Crystal  Symmetry  Functional  Remark  Result
MnCo3Zn intermetallic  Cmcm, No. 63  DFT-r2SCAN  -  elastic tensor component C11 305 GPa; elastic tensor component C12 141 GPa; elastic tensor component C13 29.8 GPa; elastic tensor component C22 194 GPa; elastic tensor component C23 143 GPa; elastic tensor component C33 313 GPa
La6Ge2AsS3  C2/m  r2SCAN+rVV10  -  elastic tensor component C11 155 GPa; elastic tensor component C12 27.6 GPa; elastic tensor component C13 27.6 GPa; elastic tensor component C22 127 GPa; elastic tensor component C23 64.0 GPa; elastic tensor component C33 121 GPa
InSiSe3  C2/m, No. 12  r2SCAN+rVV10  -  elastic tensor component C11 34.1 GPa; elastic tensor component C12 21.9 GPa; elastic tensor component C13 20.6 GPa; elastic tensor component C22 109 GPa; elastic tensor component C23 15.4 GPa; elastic tensor component C33 30.9 GPa
ZrTa2Nb intermetallic  P4/mmm, No. 123  DFT-r2SCAN  -  elastic tensor component C11 233 GPa; elastic tensor component C12 101 GPa; elastic tensor component C13 122 GPa; elastic tensor component C33 204 GPa; elastic tensor component C44 43.0 GPa; elastic tensor component C66 40.0 GPa
Hf2TiPd3 intermetallic  Cmmm, No. 65  DFT-r2SCAN  -  elastic tensor component C11 208 GPa; elastic tensor component C12 104 GPa; elastic tensor component C13 136 GPa; elastic tensor component C22 175 GPa; elastic tensor component C23 145 GPa; elastic tensor component C33 193 GPa
calcium silver aluminum silicide Ca3AgAl3Si2  P-62m, No. 189  DFT-r2SCAN  -  elastic tensor component C11 127 GPa; elastic tensor component C12 34.9 GPa; elastic tensor component C13 33.6 GPa; elastic tensor component C33 145 GPa; elastic tensor component C44 65.4 GPa
Ti4VZn5  Pmmm  DFT-r2SCAN  -  elastic tensor component C44 112 GPa; elastic tensor component C55 43.4 GPa; elastic tensor component C66 112 GPa
strontium vanadium oxide Sr2VO4  P21/c, No. 14  r2SCAN+U  -  elastic tensor component C44 33.7 GPa; elastic tensor component C55 39.7 GPa; elastic tensor component C66 39.4 GPa; elastic tensor component C15 -10.2 GPa; elastic tensor component C25 -1.0 GPa; elastic tensor component C35 2.7 GPa
CsY5S8  C2/m  r2SCAN+rVV10  -  elastic tensor component C46 6.5 GPa
K2SiAs2  Ibam  r2SCAN+rVV10  -  elastic tensor component C11 41.9 GPa; elastic tensor component C12 16.0 GPa; elastic tensor component C13 10.7 GPa; elastic tensor component C22 50.5 GPa; elastic tensor component C23 5.2 GPa; elastic tensor component C33 78.4 GPa
ordered Hf1.5Zr0.5Zn  P4/mmm, No. 123  DFT-r2SCAN  -  elastic tensor component C11 175 GPa; elastic tensor component C12 69.7 GPa; elastic tensor component C13 102 GPa; elastic tensor component C33 134 GPa; elastic tensor component C44 91.2 GPa; elastic tensor component C66 57.8 GPa
barium bismuth selenide Ba2Bi2Se5  P-3m1, No. 164  r2SCAN+rVV10  -  elastic tensor component C11 73.7 GPa; elastic tensor component C12 22.3 GPa; elastic tensor component C13 25.9 GPa; elastic tensor component C33 45.5 GPa; elastic tensor component C44 26.6 GPa; elastic tensor component C14 -13.7 GPa
lanthanum palladium sulfide La2PdS3  C2/c, No. 15  r2SCAN+rVV10  elastically unstable  elastic tensor component C44 22.4 GPa; elastic tensor component C55 33.3 GPa; elastic tensor component C66 1.8 GPa; elastic tensor component C15 20.4 GPa; elastic tensor component C25 8.0 GPa; elastic tensor component C35 -3.7 GPa
Ba2SmInTe5  Cmc21  r2SCAN+rVV10  -  elastic tensor component C44 14.3 GPa; elastic tensor component C55 29.9 GPa; elastic tensor component C66 19.1 GPa
SeS  P1, No. 1  r2SCAN+rVV10  -  elastic tensor component C44 14.5 GPa; elastic tensor component C55 17.9 GPa; elastic tensor component C66 6.0 GPa; elastic tensor component C14 6.3 GPa; elastic tensor component C15 -0.6 GPa; elastic tensor component C16 -0.7 GPa
ordered LaAu2Ga0.5Al1.5  P-4m2, No. 115  DFT-r2SCAN  -  elastic tensor component C11 164 GPa; elastic tensor component C12 54.8 GPa; elastic tensor component C13 86.0 GPa; elastic tensor component C33 146 GPa; elastic tensor component C44 47.4 GPa; elastic tensor component C66 29.5 GPa
scandium gallium silicide Sc2GaSi  P21/m, No. 11  DFT-r2SCAN  -  elastic tensor component C46 16.9 GPa
Pt2Ta9S6  P-62m  DFT-r2SCAN  -  elastic tensor component C11 198 GPa; elastic tensor component C12 119 GPa; elastic tensor component C13 104 GPa; elastic tensor component C33 228 GPa; elastic tensor component C44 69.0 GPa
Hf2IrAl3 intermetallic  R-3m, No. 166  DFT-r2SCAN  -  elastic tensor component C11 290 GPa; elastic tensor component C12 90.8 GPa; elastic tensor component C13 98.4 GPa; elastic tensor component C33 328 GPa; elastic tensor component C44 115 GPa; elastic tensor component C14 5.2 GPa
Na3OsO4(OH)2  P21/m, No. 11  DFT-r2SCAN  -  elastic tensor component C46 8.7 GPa
LaBO3  Cmcm  DFT-r2SCAN  -  elastic tensor component C44 85.3 GPa; elastic tensor component C55 75.1 GPa; elastic tensor component C66 61.9 GPa
Sr2SnO2Se2  C2/m, No. 12  DFT-r2SCAN  -  elastic tensor component C11 117 GPa; elastic tensor component C12 32.5 GPa; elastic tensor component C13 38.1 GPa; elastic tensor component C22 115 GPa; elastic tensor component C23 30.1 GPa; elastic tensor component C33 84.6 GPa
Sr2IrCuC  P4/mmm  DFT-r2SCAN  -  elastic tensor component C11 116 GPa; elastic tensor component C12 20.0 GPa; elastic tensor component C13 16.5 GPa; elastic tensor component C33 370 GPa; elastic tensor component C44 14.8 GPa; elastic tensor component C66 23.2 GPa
BaGeS2  Pmc21  r2SCAN+rVV10  -  elastic tensor component C44 23.0 GPa; elastic tensor component C55 31.8 GPa; elastic tensor component C66 36.8 GPa